DFT results

compound, symmetry, case, expt., method, remark, result
NbCo2Al (110) surface, P4/mmm, film thickness 4.0 Å, -, r2SCAN, -, work function 4.2 eV
rhombohedral tetraboron carbide, -, "v(C)^0 (2-fold site), supercell size: 30 atoms", "undoped B4C (rhombohedral, R-3m): band gap = 2.1 eV (298 K, listed as direct)", PBE, -, computed widest gap near the Fermi level 1.189 eV; computed gap between filled and empty levels 0.411 eV
Hg7S2Te5, Cm, -, -, LDA, -, volume 31 Å³/atom
HfGeO4, Cmmm, "(100) surface, 12.9 Å film", -, PBEsol, -, ionization energy 7.9 eV
sodium rhenate(VII), I4_1/a, -, "a = 5.36, c = 11.72 Å (scheelite type)", r2SCAN, -, lattice constant a 5.345 Å; lattice constant c 11.57 Å
PdNiGe, P4/nmm, -, -, PBE, -, volume 14 Å³/atom
α-GeTe, R3m, "(11-20) surface, 10.4 Å film", -, PBEsol, -, ionization energy 4.7 eV
Hf7ZrCN7, P1, "v(N)^0 (site 5 of 7), supercell size: 32 atoms, reference: pure elements", -, PBEsol, doubtful, formation energy 3.6 eV
rhombohedral BiAlO3, R3c, "(11-20) surface, 5.4 Å film", -, r2SCAN, -, ionization energy 4.7 eV
zinc-blende SiGe, -, -, -, r2SCAN, -, computed smallest direct gap 1.786 eV
Ga3As2Sb, P3m1, "C(As) (site 2 of 2), with 25% carbon", -, r2SCAN+D3(BJ), -, computed gap between filled and empty levels 0.000 eV
Ta2NbWMo2, Cmm2, -, -, r2SCAN, -, density of states within about 0.4 eV of the Fermi level 0.674 states/eV per atom
sodium metaantimonite (001) surface, C2/c, film thickness 8.7 Å, -, r2SCAN, -, ionization energy 4.8 eV
lithium gallium ditelluride, P-4m2, -, -, PET-OMat-S (machine-learned potential), -, highest zone-centre vibration of the computed cell 332.5 cm⁻¹
HfSnS4, P3m1, -, -, rev-vdW-DF2, -, lattice constant a 3.648 Å; lattice constant c 11.82 Å
polar orthorhombic zirconium oxide (100) surface, -, film thickness 10.5 Å, "ZrO2 (amorphous): mean surface energy = 0.7 J/m² (surface enthalpy, derived from calorimetric data)", PET-MAD-S 1.6 (machine-learned potential), doubtful: a label or description may not fit the structure that was computed, surface energy 1.5 J/m2